DFT results

adsorbed Si2H6 on Si-terminated NbSi2(10-12) carrying 9.1 pre-adsorbed Cl per nm², 1.53 nm² cell by optB88-vdW//rev-vdW-DF2 (remark: the layer has a lower arrangement that the search missed; the search may have missed a lower arrangement of the layer; may include a further rebuilding of the surface; a rough estimate, and no saddle) => energy required to push the molecule through the adsorbed layer, relative to the gas 1.50 eV
SiH2Cl2 adsorbed on Si-terminated TaSi2(10-12) precovered with 3.9 N(CH3)2 per nm², 1.53 nm² cell by rev-vdW-DF2 (remark: a rough estimate, and no saddle) => energy required to push the molecule through the adsorbed layer, relative to the gas 0.40 eV
Al(N(CH3)2)3 adsorbed on Al/Ni-terminated NiAl(110) precovered with 2.4 acac per nm², 1.64 nm² cell, acac: acetylacetonate by rev-vdW-DF2 (remark: a rough estimate, and no saddle) => energy required to push the molecule through the adsorbed layer, relative to the gas 0.27 eV